In-Zn-O in the amorphous phase (In:Zn at. ratio 1:1), O atom (bonded to 2 In and 2 Zn; to 2 In and 1 Zn without the defect; 2.11 Å from the defect) at an O vacancy holding one H (charge -1; as H on metal; the missing O was bonded to 2 In and 1 Zn; nearest metals In at 1.9 Å, Zn at 2.1 Å, In at 2.2 Å, In at 3.2 Å and Zn at 3.6 Å); LAK on r2SCAN geometries (remark: such values missed their lab check; a learned potential made the glass; the structure isn't a minimum in HSE06; it may ionize in a larger cell; metals trap two of the electrons, and in HSE06 such forms are almost never as stable as charge +1); nuclear quadrupole coupling constant C_Q of ¹⁷O: -1.62 MHz
gaseous BFBr, name: bromofluoroboron; B2GP-PLYP-D3(BJ)//ωB97X-D3(BJ); adiabatic IP: 7.67 eV
In$_{2}$O$_{3}$:Tl (Ia-3, [Tl] = 9.5×10²⁰ cm⁻³, 3.12% of In sites), neutral dopant in a periodic supercell, site coordinated by 6 O, undoped r2SCAN lattice parameters, site symmetry 2, without SOC; TASK on r2SCAN geometries (remark: not checked against measurements; another form is close in energy, and other methods may prefer it); change in VBM energy due to doping, with the host atom cores as reference: 0.006 eV; VBM spectral weight: 99 %; VBM weight on Tl: 1.2 %; shift of the conduction band minimum on doping, referenced to the host atomic cores: -0.126 eV; unfolded weight at the conduction band edge E$_{c}$: 97 %; Tl character of the CBM: 7.1 %
amorphous In-Ga-Zn-O (In:Ga:Zn = 2:1:2), O atom (bonded to 1 In and 2 Zn; 3.26 Å from the defect) at an O vacancy holding two H (charge +2; as one H on metal and a hydroxyl; the missing O was bonded to 1 In, 1 Ga and 2 Zn; nearest metals Zn at 1.8 Å, Zn at 2.0 Å, Ga at 2.2 Å, In at 2.9 Å and Zn at 3.3 Å); LAK on r2SCAN geometries (remark: such values missed their lab check; a learned potential made the glass); nuclear quadrupole coupling constant C_Q of ¹⁷O: 3.73 MHz
ZnInGaO4 in R3m, Er on In's site; r2SCAN with HSE06 band edges (remark: a further charge may be stable); stable dopant charge state q (the only one): 0.00 e
Si-terminated fluorite CoSi2(111) / MnP-type NiSi(010) junction, lower crystal first, 9:4 ratio of surface cells, max. strain 2.3%, 14° between close-packed directions of adjacent crystals; RPBE (remark: the same calculation in r2SCAN missed its lab check; an idealized interface); W$_{ad}$ (NiSi on CoSi$_{2}$): 1.98 J m⁻²
the fcc Ir(111) / 3.5 C atoms per nm² / fcc Ir(111) junction, listed from the bottom up, close-packed rows parallel, the two leads aligned; PBEsol with spin–orbit coupling + Landauer transport (remark: the same calculation in r2SCAN missed its lab check on sharp joins of pure metals; an idealized interface); specific resistance (resistance × area): 0.178 fΩ m²; average probability of electron reflection: 24.3 %; Landauer conductance per unit area: 1.370 ×10¹⁵ S/m²
gas-phase dissociation Hf(OMe)4 → Hf(OMe)3 + OCH3; PBE0-D3(BJ)//ωB97X-D3(BJ) (remark: not checked against measurements); bond dissociation energy D_0: 4.87 eV
GaN(10$\bar{1}$0) with each topmost Ga capped by one OH and each topmost N by one H, etch step *Ga + *OH + HBr(g) → *Ga-Br + H2O(g) (HBr turning OH into H2O), computational cell spanning 0.99 nm² in the surface plane; r2SCAN+rVV10 (remark: not checked against measurements; a higher saddle may lie on the way; the saddle covers only a later part of the step; the saddle covers only part of the step); E(TS) − E(adsorbed products): 0.66 eV
anatase TiO2 with 4 Sn for Ti in 8 formula units, one quasi-random cell, stress-free, space group P2221, the ideal anatase cell's axes a ≤ b; DFT-PBEsol (remark: the same calculation in r2SCAN+rVV10 missed its lab check); soft phonon frequency for polarization along a: 37 cm⁻¹; b-axis soft-mode frequency: 37 cm⁻¹; soft-mode frequency ω$_{s}$ in the c direction: 303 cm⁻¹; proportion of the ionic dielectric response along a arising from the soft phonon: 0.40; b-axis soft-mode contribution normalized to the b-axis ionic dielectric constant: 0.40; Δε$_{soft}$/ε$_{ion}$ along c: 0.12
electron-impact ion-pair formation from gas-phase AlCl(AsH$_{3}$) producing AlCl⁻ and AsH$_{3}$⁺; ωB97M-V//ωB97X-D3(BJ) (remark: not checked against measurements); thermodynamic threshold energy at 0 K: 9.77 eV
elementary step cyclo[CH(SiH)CHCHCHCH]* → cyclo[CH(Si)CHCHCHCH]* + H* over Si-terminated IrSi(011) (lattice parameters b < a < c); harmonic transition-state theory on optB88-vdW//rev-vdW-DF2 (remark: the same calculation in rev-vdW-DF2 missed its lab check on barriers); log10(k$_{f}$/s⁻¹) at 200 °C: 10.8; log10(k$_{f}$/s⁻¹) at 300 °C: 11.3; log10(k$_{f}$/s⁻¹) at 400 °C: 11.6; log10 of the reverse rate constant in s⁻¹ at 300 °C, per site at unit coverages: 12.2
monoclinic ZrO2 in P21/c, Pb on Zr's site, charge 0, atom: Zr with 7 O at 2.05 to 2.28 Å, 3.5 Å from the defect; DFT-r2SCAN; Zr Bader charge q (ground state): 2.66 e; Zr Bader charge variation ΔQ with respect to the perfect lattice: 0.00 e
(01$\bar{1}$2) surface of InF$_{3}$, ligand transfer F* + SiHCl(CH3)2 → Cl* + SiHF(CH3)2, which hands Cl to a top In atom (originally bonded to 6 F), simulation cell with a 1.17 nm² cross-section parallel to the surface; r2SCAN+rVV10 (remark: this method missed its lab check on barriers); reaction barrier with respect to the adsorbed reactant: 0.25 eV; E$_{TS}$ − E$_{separated}$ reactants: -0.28 eV; reverse reaction barrier with the products still adsorbed: 0.92 eV; overall energy barrier, desorption included (largest energy rise from any state to any later state): 0.49 eV
SrCu2Si2 in I4/mmm; r2SCAN with spin–orbit coupling (remark: not checked against measurements); areal ballistic conductance for transport normal to the (001) plane: 0.663 ×10¹⁵ S/m²; areal ballistic conductance for transport normal to the (100) plane: 0.567 ×10¹⁵ S/m²; areal ballistic conductance for transport normal to the (110) plane: 0.551 ×10¹⁵ S/m²; areal ballistic conductance for transport normal to the (101) plane: 0.586 ×10¹⁵ S/m²; areal ballistic conductance for transport normal to the (111) plane: 0.563 ×10¹⁵ S/m²; orientation-averaged ballistic conductance per unit area: 0.600 ×10¹⁵ S/m²
dehydrated a-SiO$_{2}$ surface carrying free OH groups (1.4 per nm²) alongside strained, exposed Si atoms, O atom (bonded to C, and to Si of the surface) of intact adsorbed HCOOH, 0.69 nm⁻² coverage; r2SCAN ΔSCF on r2SCAN+rVV10 geometries (remark: its lab check passed, but had no case like this; one small patch, and a learned potential made the glass; the surface is metastable, as it has a lower form; at best metastable, as a reacted form is lower; less sure, as electrons probably drifted into a level that the hole pulls down); E$_{B}$(O 1s) (adsorbate-free surface E$_{vac}$ = 0, calibrated to one experimental line): 540.96 eV; E$_{B}$(O 1s) − E$_{B}$(substrate O 1s): 2.79 eV; final-state component of the O 1s CLS (referenced to the substrate line): 0.07 eV